Computed values

We ran DFT-PBEsol on KNa2P in Fm-3m (remark: without LO-TO splitting) and found that its highest phonon wavenumber at q = 0 (without LO–TO splitting) is 169 1/cm.
When Ge2Zn2Zr in Cmcm, orthorhombic is calculated with DFT-PBEsol (remark: without LO-TO splitting), the highest phonon wavenumber at q = 0 (without LO–TO splitting) is 241 1/cm.
When CoNi2Si4V2 in I4mm, tetragonal is calculated with DFT-r2SCAN (remark: without LO-TO splitting), the highest phonon wavenumber at q = 0 (without LO–TO splitting) is 381 1/cm.
We ran SOGGA on AlCuPt2 in I4/mmm, tetragonal (remark: without LO-TO splitting) and found that its highest phonon wavenumber at q = 0 (without LO–TO splitting) is 301 1/cm.
When AgCuIn2Se4 in I-42m, tetragonal is calculated with PET-OMAD-S (machine-learned potential) (remark: without LO-TO splitting), the highest phonon wavenumber at q = 0 (without LO–TO splitting) is 207 1/cm.
When CN2Ti2V in I4/mmm, tetragonal is calculated with SevenNet-0 (machine-learned potential) (remark: without LO-TO splitting), the highest phonon wavenumber at q = 0 (without LO–TO splitting) is 504 1/cm.
When AgBi2F8 in C2/m, monoclinic is calculated with DFT-PBEsol (remark: without LO-TO splitting), the highest phonon wavenumber at q = 0 (without LO–TO splitting) is 373 1/cm.
When Ag2CoCu3 in P-3m1, trigonal is calculated with DFT-PBEsol (remark: without LO-TO splitting), the highest phonon wavenumber at q = 0 (without LO–TO splitting) is 267 1/cm.